DFT results

| Compound | Space group | Case | Method | Remark | Result |
|---|---|---|---|---|---|
| Ru3Mo2Si3Ge2 | No. 10 | Vac_Ru^{0} defect (next to 2 Ge, 2 Mo, 4 Ru and 6 Si), pure-element reservoirs, 30-atom supercell | r²SCAN+SOC | doubtful: it includes the strain energy of another functional's geometry | formation energy E_f 1.7 eV |
| Sn3Pb5SeTe7 | No. 160 | - | SCAN+rVV10 | doubtful: it includes the strain energy of another functional's geometry | E_f -0.3 eV per atom |